When orthorhombic As1 Nb1 Ti1 in No. 62 is calculated with DFT-r2SCAN, the ω_log (r2SCAN) is 22.5 meV, the defect-free London length λL with the r2SCAN functional is 74 nm, the intrinsic coherence length ξ0 from r²SCAN is 2826 nm and the electron–phonon coupling constant times mean square phonon energy in r2SCAN is 213 meV².

We ran DFT-r2SCAN on tetragonal Hf1 Hg1 in No. 129 and found that its ω_log (r2SCAN) is 7.9 meV, its defect-free London length λL with the r2SCAN functional is 55 nm, its intrinsic coherence length ξ0 from r²SCAN is 84 nm, its spread of SC gap Δ(k) over the FS, r2SCAN is 46 % and its electron–phonon coupling constant times mean square phonon energy in r2SCAN is 95 meV².